First-principles data

amorphous Ga-Zn mixed oxide with a molar Ga-to-Zn ratio of 2:1, Ga atom (bonded to 4 O; 2.96 Å from the defect) at an O vacancy holding one H (charge -1; as H on metal; the missing O was bonded to 2 Ga and 1 Zn; nearest metals Ga at 1.4 Å, Zn at 1.8 Å, Ga at 2.2 Å, Ga at 3.1 Å and Ga at 3.2 Å) / LAK on r2SCAN geometries (remark: such values missed their lab check; a learned potential made the glass; metals trap two of the electrons) / ⁷¹Ga quadrupolar coupling constant C_Q: 23.5 MHz
amorphous mixed oxide of indium, gallium and zinc in the atomic proportions 3:2:1, Ga atom (bonded to 4 O at 1.82 to 1.88 Å), defect-free, quenched sample 6 / r²SCAN (remark: such values missed their lab check; a learned potential made the glass; the sign means little, as η is near 1) / ⁷¹Ga quadrupolar coupling constant C_Q: 15.1 MHz / EFG asymmetry parameter η: 0.95
amorphous Ga-Zn mixed oxide with a molar Ga-to-Zn ratio of 1:1, Ga atom (bonded to 4 O; 3.40 Å from the defect) at interstitial H (charge -1; as H on metal; nearest metals Ga at 1.6 Å, Zn at 2.1 Å, Ga at 2.9 Å, Zn at 3.0 Å and Zn at 3.3 Å) / r²SCAN (remark: such values missed their lab check; a learned potential made the glass; usually not the lowest form at this charge) / ⁷¹Ga quadrupolar coupling constant C_Q: 7.9 MHz / EFG asymmetry parameter η: 0.65
amorphous Ga-Zn mixed oxide with a molar Ga-to-Zn ratio of 5:1, Ga atom (bonded to 4 O; 2.06 Å from the defect) at an O vacancy with two H 2.7 and 4.2 Å away (charge +2; as one H on metal and a hydroxyl; the missing O was bonded to 3 Ga; the metals nearest to the vacant site are Ga at 2.0 Å, Ga at 2.1 Å, Ga at 2.4 Å, Ga at 2.8 Å and Ga at 3.4 Å) / r²SCAN (remark: such values missed their lab check; a learned potential made the glass) / ⁷¹Ga quadrupolar coupling constant C_Q: 18.2 MHz / EFG asymmetry parameter η: 0.55
amorphous mixed oxide of indium, gallium and zinc in the atomic proportions 2:1:2, Ga atom (bonded to 4 O; 3.98 Å from the defect) at an O vacancy holding two H (charge +2; as one H on metal and a hydroxyl; the missing O was bonded to 2 In and 1 Zn; nearest metals In at 1.8 Å, Zn at 2.5 Å, Zn at 2.7 Å, In at 2.8 Å and Zn at 3.2 Å) / LAK on r2SCAN geometries (remark: such values missed their lab check; a learned potential made the glass; the structure isn't a minimum in HSE06; includes a lasting rearrangement of the glass) / ⁷¹Ga quadrupolar coupling constant C_Q: 21.1 MHz
amorphous In-Ga mixed oxide with a molar In-to-Ga ratio of 1:5, Ga atom (bonded to 5 O at 1.90 to 1.99 Å), defect-free, quenched sample 6 / r²SCAN (remark: such values missed their lab check; a learned potential made the glass; the sign means little, as η is near 1) / ⁷¹Ga quadrupolar coupling constant C_Q: -10.5 MHz / EFG asymmetry parameter η: 0.91
amorphous In-Ga-Zn oxide (In:Ga:Zn = 1:3:6), Ga atom (bonded to 5 O; 2.38 Å from the defect) at interstitial H (charge +1; as a hydroxyl; nearest metals Ga at 2.4 Å, Zn at 2.6 Å, Zn at 2.6 Å, Ga at 2.8 Å and Zn at 3.1 Å) / HSE06 on r2SCAN geometries (remark: such values missed their lab check; a learned potential made the glass) / ⁷¹Ga quadrupolar coupling constant C_Q: 8.8 MHz
amorphous In-Ga mixed oxide with a molar In-to-Ga ratio of 1:2, Ga atom (bonded to 5 O; 3.60 Å from the defect) at interstitial H (charge -1; as a hydroxyl; nearest metals Ga at 2.4 Å, In at 2.7 Å, Ga at 2.8 Å, Ga at 3.1 Å and Ga at 3.2 Å) / HSE06 on r2SCAN geometries (remark: such values missed their lab check; a learned potential made the glass; metals trap two of the electrons, and in HSE06 such forms are almost never as stable as charge +1; includes a lasting rearrangement of the glass) / ⁷¹Ga quadrupolar coupling constant C_Q: 6.8 MHz
amorphous Ga2O3 (a-Ga2O3), Ga atom (bonded to 4 O; 3.76 Å from the defect) at an O vacancy (charge 0; the missing O was bonded to 3 Ga; nearest metals Ga at 1.6 Å, Ga at 1.6 Å, Ga at 2.7 Å, Ga at 3.1 Å and Ga at 3.6 Å) / HSE06 on r2SCAN geometries (remark: such values missed their lab check; a learned potential made the glass) / ⁷¹Ga quadrupolar coupling constant C_Q: 22.7 MHz
amorphous InGaZnO4 (cooled at 3 K/ps), Ga atom (bonded to 4 O; 3.03 Å from the defect) at an O vacancy with one H 4.4 Å away (charge +1; as H on metal; the missing O was bonded to 2 Ga and 1 Zn; the metals nearest to the vacant site are Ga at 1.8 Å, Ga at 2.0 Å, Zn at 2.7 Å, Zn at 2.9 Å and Zn at 3.2 Å) / HSE06 on r2SCAN geometries (remark: such values missed their lab check; a learned potential made the glass) / ⁷¹Ga quadrupolar coupling constant C_Q: -20.7 MHz
amorphous mixed oxide of indium, gallium and zinc in the atomic proportions 1:4:1, Ga atom (bonded to 4 O at 1.79 to 1.96 Å), defect-free, quenched sample 7 / r²SCAN (remark: such values missed their lab check; a learned potential made the glass) / ⁷¹Ga quadrupolar coupling constant C_Q: 29.1 MHz / EFG asymmetry parameter η: 0.55
amorphous In-Ga-Zn oxide (In:Ga:Zn = 2:3:1), Ga atom (bonded to 4 O at 1.84 to 1.92 Å) (the higher in coupling of 2 such), defect-free, quenched sample 7 / r²SCAN (remark: such values missed their lab check; a learned potential made the glass; the sign means little, as η is near 1) / ⁷¹Ga quadrupolar coupling constant C_Q: 18.9 MHz / EFG asymmetry parameter η: 0.91
amorphous In-Ga mixed oxide with a molar In-to-Ga ratio of 2:1, Ga atom (bonded to 4 O; 3.00 Å from the defect) at an O vacancy (charge 0; the missing O was bonded to 1 In and 2 Ga; nearest metals In at 1.8 Å, Ga at 1.8 Å, Ga at 2.7 Å, Ga at 3.0 Å and In at 3.6 Å) / r²SCAN (remark: such values missed their lab check; a learned potential made the glass; the structure isn't a minimum in HSE06; it may ionize in a larger cell) / ⁷¹Ga quadrupolar coupling constant C_Q: 24.7 MHz / EFG asymmetry parameter η: 0.51
amorphous mixed oxide of indium, gallium and zinc in the atomic proportions 1:3:2, Ga atom (bonded to 4 O; 3.27 Å from the defect) at an O vacancy (charge 0; the missing O was bonded to 3 Ga; nearest metals Ga at 1.6 Å, Ga at 2.5 Å, Zn at 2.6 Å, Ga at 2.6 Å and Ga at 3.3 Å) / LAK on r2SCAN geometries (remark: such values missed their lab check; a learned potential made the glass) / ⁷¹Ga quadrupolar coupling constant C_Q: -22.7 MHz
amorphous In-Ga-Zn oxide (In:Ga:Zn = 2:1:3), Ga atom (bonded to 4 O; 2.63 Å from the defect) at interstitial H (charge -1; as a hydroxyl; nearest metals Ga at 2.3 Å, Zn at 2.6 Å, Ga at 2.6 Å, In at 2.8 Å and In at 2.8 Å) / r²SCAN (remark: such values missed their lab check; a learned potential made the glass; metals trap two of the electrons, and in HSE06 such forms are almost never as stable as charge +1; includes a lasting rearrangement of the glass) / ⁷¹Ga quadrupolar coupling constant C_Q: 9.2 MHz / EFG asymmetry parameter η: 0.46
amorphous In-Ga mixed oxide with a molar In-to-Ga ratio of 1:1, Ga atom (bonded to 4 O; 2.56 Å from the defect) at interstitial H (charge -1; as a hydroxyl; nearest metals Ga at 2.3 Å, Ga at 2.6 Å, In at 2.6 Å, Ga at 2.7 Å and In at 2.7 Å) / HSE06 on r2SCAN geometries (remark: such values missed their lab check; a learned potential made the glass; metals trap two of the electrons, and in HSE06 such forms are almost never as stable as charge +1; includes a lasting rearrangement of the glass) / ⁷¹Ga quadrupolar coupling constant C_Q: -15.8 MHz
amorphous mixed oxide of indium, gallium and zinc in the atomic proportions 10:1:1, Ga atom (bonded to 4 O; 3.36 Å from the defect) at interstitial H (charge +1; as a hydroxyl; nearest metals In at 2.8 Å, Zn at 2.8 Å, In at 2.9 Å, Ga at 3.4 Å and In at 3.7 Å) / r²SCAN (remark: such values missed their lab check; a learned potential made the glass; includes a lasting rearrangement of the glass) / ⁷¹Ga quadrupolar coupling constant C_Q: 26.0 MHz / EFG asymmetry parameter η: 0.37
amorphous Ga-Zn mixed oxide with a molar Ga-to-Zn ratio of 1:2, Ga atom (bonded to 4 O; 2.94 Å from the defect) at interstitial H (charge +1; as a hydroxyl; nearest metals Zn at 2.3 Å, Zn at 2.5 Å, Ga at 2.6 Å, Zn at 2.8 Å and Ga at 2.9 Å) / HSE06 on r2SCAN geometries (remark: such values missed their lab check; a learned potential made the glass; includes a lasting rearrangement of the glass; the sign means little, as η is near 1) / ⁷¹Ga quadrupolar coupling constant C_Q: -9.6 MHz